{"compound": "Ni2CoFe", "space_group": "No. 25", "method": "MACE-MPA-0 (machine-learned potential)", "remark": "without LO-TO splitting", "highest zone-center phonon frequency [cm-1]": 255}
{"compound": "Al2Ni", "space_group": "No. 12", "method": "r2SCAN", "lattice constant a [Å]": 13.34, "lattice constant b [Å]": 2.779, "lattice constant c [Å]": 4.460, "density [g/cm³]": 4.707, "mean distance to the nearest neighbour [Å]": 2.477, "β of the conventional cell [°]": 106.0}
{"compound": "CdIr2Nd", "space_group": "No. 51", "system": "cell parameters taken from NdCo2Cd", "method": "PBEsol", "density of states within about 0.2 eV of the Fermi level [states/eV per atom]": 0.683}
{"compound": "SnAl2MgO6", "space_group": "No. 164", "system": "at 6 gigapascals", "method": "PBEsol+D3", "volume [Å³/atom]": 10.4}
{"compound": "CoPt7", "space_group": "I4/mmm", "system": "+1.6% biaxial strain in the (001) plane", "method": "AM05", "density of states within about 0.2 eV of the Fermi level [states/eV per atom]": 1.431, "spin polarisation near the Fermi level [%]": -24.79, "largest spin moment on one atom [μB]": 1.994}
{"compound": "BaGa2HfO6", "space_group": "P4/mmm", "method": "PBEsol", "hole mass (harmonic mean over directions) [m_e]": 1.154}
{"compound": "IrSbTe", "space_group": "No. 198", "system": "(111)-plane biaxial strain: +1%", "method": "rSCAN", "calculated smallest direct gap [eV]": 1.327}
{"compound": "YMg3Te4", "space_group": "No. 65", "system": "(001)-plane biaxial strain: +3%", "method": "r2SCAN", "reflectance at 589 nm [%]": 19.61, "refractive index at 589 nm": 2.571, "extinction coefficient at 589 nm": 0.202, "refractive index at 193 nm": 1.327, "extinction coefficient at 193 nm": 2.301}
{"compound": "HgAt", "space_group": "No. 225", "method": "PBEsol", "volume [Å³/atom]": 33.8}
{"compound": "Hg3CdS2TeSe", "space_group": "No. 44", "system": "Imm2 configuration, 100% heteroatomic pairs", "method": "HSE06", "remark": "doubtful: it includes the strain energy of another functional's geometry", "energy relative to the Amm2 order [meV/atom]": -10.07}
{"compound": "AlB3As4", "space_group": "No. 160", "system": "uniaxial strain ε = +2% along [1-100]", "method": "HSE06", "calculated smallest direct gap [eV]": 1.454, "energy relative to the unstrained cell [meV/atom]": 4.415, "uniaxial stress, positive in tension [GPa]": 4.483}
{"compound": "ordered Mg0.5Cd0.5Te", "space_group": "No. 38", "system": "uniaxial strain ε = +2% along [010]", "method": "HSE06", "calculated smallest direct gap [eV]": 2.133, "median energy of the optical transitions [eV]": 5.558, "energy relative to the unstrained cell [meV/atom]": 0.937, "uniaxial stress, positive in tension [GPa]": 0.465}